Task: estimate the r2SCAN+rVV10 result for Ba2CdP2 (Cmc21).
Answer: B/G ratio 1.72, longitudinal wave velocity 3.95 km s⁻¹, S-wave velocity V_S 2.26 km s⁻¹, Debye-averaged speed of sound 2.52 km s⁻¹, T_Debye 240 K and κ_min 0.49 W/(m K)

Task: estimate the r²SCAN result for Mg4Ni5Sn6 (R3m) (remark: metallic, and in good metals electrons carry most of the heat).
Answer: B/G ratio 2.05, longitudinal wave velocity 4.75 km s⁻¹, S-wave velocity V_S 2.58 km s⁻¹, Debye-averaged speed of sound 2.88 km s⁻¹, T_Debye 323 K and κ_min 0.78 W/(m K)

Task: estimate the r²SCAN result for Lu2(CN2)3 (R32).
Answer: B/G ratio 3.13, longitudinal wave velocity 5.22 km s⁻¹, S-wave velocity V_S 2.47 km s⁻¹, Debye-averaged speed of sound 2.78 km s⁻¹, T_Debye 334 K and κ_min 0.92 W/(m K)

Task: estimate the r2SCAN+rVV10 result for SrTeSe2 (Pmn21).
Answer: B/G ratio 2.28, longitudinal wave velocity 3.04 km s⁻¹, S-wave velocity V_S 1.60 km s⁻¹, Debye-averaged speed of sound 1.79 km s⁻¹, T_Debye 169 K and κ_min 0.35 W/(m K)